formula  space group  case  theory  computed energy band gap [eV]
Al2BAs3(100)  I-4m2  5.6 Å thick  r2SCAN  0.00
Cs2Bi2O5  P1  -  mTASK  2.01